r²SCAN gives an O atom (bonded to 2 In, 1 Ga and 1 Zn; 3.33 Å from the defect) at interstitial H (charge -1; as H on metal; nearest metals Ga at 1.7 Å, Zn at 1.7 Å, Zn at 2.8 Å, Ga at 3.1 Å and Zn at 3.2 Å) in amorphous InGaZnO4 (remark: not checked against measurements; a learned potential made the glass; usually not the lowest form at this charge; without the cell's charged background, about 0.2 eV higher per unit of positive charge; with the core hole its sign may differ) an O 1s binding energy shift in the initial-state approximation, relative to the O mean in the pristine film of 0.18 eV and a change in the atom's initial-state O 1s binding energy on introducing the defect of -0.03 eV.